Relaxed structures from a DFT study of a single Ag adatom at a close-packed step of Nb(110)

They can include metastable forms and reference structures, such as a clean host or a free molecule. Learned potentials proposed many of the starting structures, and made any amorphous part.

A clean slab (Nb80, net moment 0.2 μB), relaxed in r2SCAN+rVV10 with the first 40 atoms held:
80
Lattice="11.4097 0 0 0 12.3239 0 0 0 25.2" pbc="T T F"
Nb 0.951 3.521 2
Nb 3.803 3.521 2
Nb 6.656 3.521 2
Nb 9.508 3.521 2
Nb 1.902 0.88 2.508
Nb 4.754 0.88 2.508
Nb 7.606 0.88 2.508
Nb 10.459 0.88 2.508
Nb 0 10.563 3.016
Nb 2.852 10.563 3.016
Nb 5.705 10.563 3.016
Nb 8.557 10.563 3.016
Nb 0.951 7.922 3.525
Nb 3.803 7.922 3.525
Nb 6.656 7.922 3.525
Nb 9.508 7.922 3.525
Nb 1.902 5.282 4.033
Nb 4.754 5.282 4.033
Nb 7.606 5.282 4.033
Nb 10.459 5.282 4.033
Nb 0 2.641 4.541
Nb 2.852 2.641 4.541
Nb 5.705 2.641 4.541
Nb 8.557 2.641 4.541
Nb 0.951 0 5.049
Nb 3.803 0 5.049
Nb 6.656 0 5.049
Nb 9.508 0 5.049
Nb 1.902 9.683 5.558
Nb 4.754 9.683 5.558
Nb 7.606 9.683 5.558
Nb 10.459 9.683 5.558
Nb 0 7.042 6.066
Nb 2.852 7.042 6.066
Nb 5.705 7.042 6.066
Nb 8.557 7.042 6.066
Nb 0.951 4.401 6.574
Nb 3.803 4.401 6.574
Nb 6.656 4.401 6.574
Nb 9.508 4.401 6.574
Nb 1.934 1.741 7.052
Nb 4.787 1.741 7.052
Nb 7.639 1.741 7.052
Nb 10.491 1.741 7.052
Nb 0.055 11.457 7.644
Nb 2.908 11.457 7.644
Nb 5.76 11.457 7.644
Nb 8.612 11.457 7.644
Nb 0.985 8.83 8.097
Nb 3.837 8.83 8.097
Nb 6.689 8.83 8.097
Nb 9.542 8.83 8.097
Nb 1.913 6.19 8.572
Nb 4.766 6.19 8.572
Nb 7.618 6.19 8.572
Nb 10.47 6.19 8.572
Nb -0.001 3.523 9.047
Nb 2.852 3.523 9.047
Nb 5.704 3.523 9.047
Nb 8.557 3.523 9.047
Nb 0.97 0.873 9.665
Nb 3.822 0.873 9.665
Nb 6.675 0.873 9.665
Nb 9.527 0.873 9.665
Nb 1.995 10.513 10.13
Nb 4.847 10.513 10.13
Nb 7.7 10.513 10.13
Nb 10.552 10.513 10.13
Nb 0.047 7.907 10.536
Nb 2.9 7.907 10.536
Nb 5.752 7.907 10.536
Nb 8.604 7.907 10.536
Nb 0.946 5.285 11.029
Nb 3.798 5.285 11.029
Nb 6.651 5.285 11.029
Nb 9.503 5.285 11.029
Nb 1.896 2.758 11.42
Nb 4.748 2.758 11.42
Nb 7.601 2.758 11.42
Nb 10.453 2.758 11.42

A clean slab (Nb80), relaxed in PBEsol with the first 40 atoms held:
80
Lattice="11.3325 0 0 0 12.2405 0 0 0 25.0294" pbc="T T F"
Nb 0.944 3.497 1.986
Nb 3.777 3.497 1.986
Nb 6.611 3.497 1.986
Nb 9.444 3.497 1.986
Nb 1.889 0.874 2.491
Nb 4.722 0.874 2.491
Nb 7.555 0.874 2.491
Nb 10.388 0.874 2.491
Nb 0 10.492 2.996
Nb 2.833 10.492 2.996
Nb 5.666 10.492 2.996
Nb 8.499 10.492 2.996
Nb 0.944 7.869 3.501
Nb 3.777 7.869 3.501
Nb 6.611 7.869 3.501
Nb 9.444 7.869 3.501
Nb 1.889 5.246 4.006
Nb 4.722 5.246 4.006
Nb 7.555 5.246 4.006
Nb 10.388 5.246 4.006
Nb 0 2.623 4.51
Nb 2.833 2.623 4.51
Nb 5.666 2.623 4.51
Nb 8.499 2.623 4.51
Nb 0.944 0 5.015
Nb 3.777 0 5.015
Nb 6.611 0 5.015
Nb 9.444 0 5.015
Nb 1.889 9.617 5.52
Nb 4.722 9.617 5.52
Nb 7.555 9.617 5.52
Nb 10.388 9.617 5.52
Nb 0 6.995 6.025
Nb 2.833 6.995 6.025
Nb 5.666 6.995 6.025
Nb 8.499 6.995 6.025
Nb 0.944 4.372 6.53
Nb 3.777 4.372 6.53
Nb 6.611 4.372 6.53
Nb 9.444 4.372 6.53
Nb 1.925 1.73 7.017
Nb 4.758 1.73 7.017
Nb 7.591 1.73 7.017
Nb 10.424 1.73 7.017
Nb 0.054 11.387 7.6
Nb 2.887 11.387 7.6
Nb 5.72 11.387 7.6
Nb 8.553 11.387 7.6
Nb 0.979 8.778 8.047
Nb 3.812 8.778 8.047
Nb 6.645 8.778 8.047
Nb 9.479 8.778 8.047
Nb 1.907 6.157 8.521
Nb 4.74 6.157 8.521
Nb 7.573 6.157 8.521
Nb 10.406 6.157 8.521
Nb 0.011 3.509 8.991
Nb 2.844 3.509 8.991
Nb 5.677 3.509 8.991
Nb 8.51 3.509 8.991
Nb 0.972 0.883 9.614
Nb 3.805 0.883 9.614
Nb 6.638 0.883 9.614
Nb 9.472 0.883 9.614
Nb 1.981 10.459 10.056
Nb 4.814 10.459 10.056
Nb 7.648 10.459 10.056
Nb 10.481 10.459 10.056
Nb 0.054 7.869 10.467
Nb 2.887 7.869 10.467
Nb 5.72 7.869 10.467
Nb 8.553 7.869 10.467
Nb 0.959 5.259 10.963
Nb 3.793 5.259 10.963
Nb 6.626 5.259 10.963
Nb 9.459 5.259 10.963
Nb 1.906 2.767 11.349
Nb 4.739 2.767 11.349
Nb 7.573 2.767 11.349
Nb 10.406 2.767 11.349

A clean slab (Nb80, net moment 0.4 μB), relaxed in RPBE with the first 40 atoms held:
80
Lattice="11.5324 0 0 0 12.4564 0 0 0 25.4709" pbc="T T F"
Nb 0.961 3.559 2.022
Nb 3.844 3.559 2.022
Nb 6.727 3.559 2.022
Nb 9.61 3.559 2.022
Nb 1.922 0.89 2.535
Nb 4.805 0.89 2.535
Nb 7.688 0.89 2.535
Nb 10.571 0.89 2.535
Nb 0 10.677 3.049
Nb 2.883 10.677 3.049
Nb 5.766 10.677 3.049
Nb 8.649 10.677 3.049
Nb 0.961 8.008 3.563
Nb 3.844 8.008 3.563
Nb 6.727 8.008 3.563
Nb 9.61 8.008 3.563
Nb 1.922 5.339 4.076
Nb 4.805 5.339 4.076
Nb 7.688 5.339 4.076
Nb 10.571 5.339 4.076
Nb 0 2.669 4.59
Nb 2.883 2.669 4.59
Nb 5.766 2.669 4.59
Nb 8.649 2.669 4.59
Nb 0.961 0 5.104
Nb 3.844 0 5.104
Nb 6.727 0 5.104
Nb 9.61 0 5.104
Nb 1.922 9.787 5.617
Nb 4.805 9.787 5.617
Nb 7.688 9.787 5.617
Nb 10.571 9.787 5.617
Nb 0 7.118 6.131
Nb 2.883 7.118 6.131
Nb 5.766 7.118 6.131
Nb 8.649 7.118 6.131
Nb 0.961 4.449 6.645
Nb 3.844 4.449 6.645
Nb 6.727 4.449 6.645
Nb 9.61 4.449 6.645
Nb 1.954 1.764 7.13
Nb 4.837 1.764 7.13
Nb 7.72 1.764 7.13
Nb 10.603 1.764 7.13
Nb 0.049 11.584 7.722
Nb 2.933 11.584 7.722
Nb 5.816 11.584 7.722
Nb 8.699 11.584 7.722
Nb 0.992 8.925 8.186
Nb 3.875 8.925 8.186
Nb 6.758 8.925 8.186
Nb 9.641 8.925 8.186
Nb 1.938 6.254 8.673
Nb 4.821 6.254 8.673
Nb 7.704 6.254 8.673
Nb 10.587 6.254 8.673
Nb 0.01 3.562 9.15
Nb 2.893 3.562 9.15
Nb 5.776 3.562 9.15
Nb 8.659 3.562 9.15
Nb 0.984 0.898 9.76
Nb 3.867 0.898 9.76
Nb 6.75 0.898 9.76
Nb 9.633 0.898 9.76
Nb 2.009 10.638 10.206
Nb 4.892 10.638 10.206
Nb 7.775 10.638 10.206
Nb 10.658 10.638 10.206
Nb 0.048 7.99 10.633
Nb 2.931 7.99 10.633
Nb 5.814 7.99 10.633
Nb 8.697 7.99 10.633
Nb 0.971 5.324 11.147
Nb 3.854 5.324 11.147
Nb 6.737 5.324 11.147
Nb 9.62 5.324 11.147
Nb 1.941 2.792 11.542
Nb 4.824 2.792 11.542
Nb 7.707 2.792 11.542
Nb 10.591 2.792 11.542
